DFT results

* intermetallic MnPtNi<sub>2</sub> [I-4m2], Cu dopant on a Mn site, 1-in-8 replacement: DFT-r2SCAN density of states within about 0.4 eV of the Fermi level 0.894 states/eV per atom, spin polarisation near the Fermi level -52.86 %, largest spin moment on one atom 3.849 μB